Within DD-r2SCAN + one-dimensional multiphonon theory with HSE06 coupling, Zn_Ti in antiferrodistortive SrTiO₃ (overall spin moment 1 μB when the defect charge is -1, 0 μB when it is -2) (remark: one charge is never the lowest (negative U); depends on the cell's size; may include a distortion of the host itself; from an extrapolated curve; other routes probably dominate; such values missed their lab check badly, and real capture can be far faster) is found to have a hole capture cross-section σp at 300 K via direct multiphonon emission, defect charge q = -2 before capture of 3e-15 cm².
Within r2SCAN on r2SCAN+rVV10 geometries, reacted HfCl4 (split into Cl2Hf (on Ti) and 2 × Cl (on Ti)) on clean Ti(0001) (surface coverage 0.84 nm⁻²) (remark: other products may be lower) is found to have a post-adsorption work function φ of 3.87 eV.
Within DD-PBE0, amorphous Ga-Zn-O (Ga:Zn = 1:1) containing one interstitial O₂ molecule (mean of void-adjacent sites) (remark: a learned potential made the glass; not checked against measurements, and a related check on crystals missed) is found to have a (0/-2) defect level below the bottom of the conduction band of 1.47 eV, a (0/-1) defect level below the bottom of the conduction band of 1.50 eV and a (-1/-2) defect level below the bottom of the conduction band of 1.44 eV.
An O atom (in H2O; bonded to 2 H, and to Al of the surface; donating 2 H bonds to O) of reacted OH (turned into H2O (with H from the slab, on Al)) on a-Al₂O₃ (7.2 OH/nm²) (surface coverage 0.90 nm⁻²) was studied in HSE06 ΔSCF on r2SCAN+rVV10 geometries (remark: not checked against measurements; one small patch, and a learned potential made the glass; the surface is metastable, as it has a lower form; other products may be lower), where its oxygen 1s core-electron binding energy shift (ΔCEBE) from O bonded to 2 H in gaseous H₂O equals -1.90 eV.